DFT results

compound & case & functional & remark & result \\
\hline
SiMe2(NMe2)2 adsorbed on amorphous SiO2 with 2.1 OSiMe3 and 2.1 OH per nm² & molecularly adsorbed at 0.69 per nm² & r2SCAN+rVV10 & one small patch, and a learned potential made the glass; the surface is metastable, as it has a lower form & shortest O-H···N hydrogen bond length, from surface H to acceptor N 1.57 Å; largest change in Si-N bond length on adsorption 0.071 Å; largest change in C-N bond length on adsorption 0.025 Å; largest change in Si-C bond length on adsorption -0.016 Å \\
NMe3 adsorbed on hydroxylated α-Al2O3(0001), with 15.3 bridging OH per nm² & molecularly adsorbed at 0.73 per nm² & r2SCAN+rVV10 & - & shortest O-H···N hydrogen bond length, from surface H to acceptor N 1.85 Å \\
BuSH adsorbed on amorphous Si3N4 with 4.3 NH2 and 4.3 NH per nm² & coverage 0.86 per nm², intact & r2SCAN+rVV10 & one small patch, and a learned potential made the glass; the surface is metastable, as it has a lower form & minimum H-bond length, adsorbate S-H···N (H···acceptor distance) 2.05 Å; largest change in S-H bond length on adsorption 0.027 Å \\
Si(100)-(2×1) with one OH and one H on each dimer (OH all on the same side of the row) and adsorbed HCOOH & molecularly adsorbed at 0.85 per nm² & r2SCAN+rVV10 & at best metastable, as a reacted form is lower in r2SCAN+rVV10 & closest H···O hydrogen-bonding contact from adsorbate O-H to the acceptor O 1.63 Å; largest change in C-O bond length on adsorption -0.036 Å; largest change in O-H bond length on adsorption 0.034 Å; largest change in C-H bond length on adsorption 0.001 Å \\